CsLuSc₄Zr₂N₈ in R3̄m, #166
functional: r²SCAN
net moment: 0.00 μB/atom